Mg₅Y intermetallic (No. 65), sheared by +3.6% between the [001] and [100] axes by HSE12s -> lowest ω_opt(Γ) (< 0 if imaginary) 135.3 cm^-1
magnesium cadmium sulfide MgCd₂S₃ (No. 156) by CAM-B3LYP -> volume per atom 24.6 Å^3/atom
Mn₄Fe₂GeSi (No. 115) by DFT (PBEsol) (remark: doubtful) -> elastic stiffness coefficient c13 183.0 GPa, elastic stiffness coefficient c33 356.9 GPa, elastic stiffness coefficient c44 175.9 GPa, largest local spin magnetic moment μ_spin 2.357 μ_B, polycrystalline Poisson's ratio ν (Hill average) 0.267, polycrystalline longitudinal elastic wave velocity v_l 7.121 km s⁻¹
Sc3AuGa2 (P4/mmm) by MS2 -> theoretical bandgap 0.00 eV